We ran r2SCAN + SOC on C$_{4}$H$_{8}$CdCl$_{2}$N$_{8}$ [P2$_{1}$/c] and found that its magnitude of the valence-band spin splitting is 0.00 meV, its valence-band spin-splitting strength α$_{v}$ is 0.00 eV Å, its conduction-band spin splitting is 0.00 meV and its conduction band spin splitting parameter α$_{c}$ is 0.00 eV Å. When Cu$_{2}$Ge$_{3}$Te$_{4}$ [C2/m] is calculated with r2SCAN + SOC, the magnitude of the valence-band spin splitting is 0.00 meV, the valence-band spin-splitting strength α$_{v}$ is 0.00 eV Å, the conduction-band spin splitting is 0.00 meV and the conduction band spin splitting parameter α$_{c}$ is 0.00 eV Å. We ran r2SCAN + SOC on PtC$_{10}$N$_{2}$H$_{8}$Cl$_{2}$F$_{2}$ [P$\bar{1}$] and found that its magnitude of the valence-band spin splitting is 0.00 meV, its valence-band spin-splitting strength α$_{v}$ is 0.00 eV Å, its conduction-band spin splitting is 0.00 meV and its conduction band spin splitting parameter α$_{c}$ is 0.00 eV Å. When CaAtBr [C2/m] is calculated with r2SCAN + SOC, the magnitude of the valence-band spin splitting is 0.00 meV, the valence-band spin-splitting strength α$_{v}$ is 0.00 eV Å, the conduction-band spin splitting is 0.00 meV and the conduction band spin splitting parameter α$_{c}$ is 0.00 eV Å. When Ac$_{2}$HgO$_{4}$ [C2/m] is calculated with r2SCAN + SOC, the magnitude of the valence-band spin splitting is 0.00 meV, the valence-band spin-splitting strength α$_{v}$ is 0.00 eV Å, the conduction-band spin splitting is 0.00 meV and the conduction band spin splitting parameter α$_{c}$ is 0.00 eV Å. We ran r2SCAN + SOC on Bi3ScCr2O12 [C2/c] and found that its magnitude of the valence-band spin splitting is 0.00 meV, its valence-band spin-splitting strength α$_{v}$ is 0.00 eV Å, its conduction-band spin splitting is 0.00 meV and its conduction band spin splitting parameter α$_{c}$ is 0.00 eV Å. When magnesium metastannate [Pnma] is calculated with r2SCAN + SOC, the magnitude of the valence-band spin splitting is 0.00 meV, the valence-band spin-splitting strength α$_{v}$ is 0.00 eV Å, the conduction-band spin splitting is 0.00 meV and the conduction band spin splitting parameter α$_{c}$ is 0.00 eV Å. When RuSeS [Fdd2] is calculated with r2SCAN + SOC, the magnitude of the valence-band spin splitting is 2 meV and the conduction-band spin splitting is 2 meV.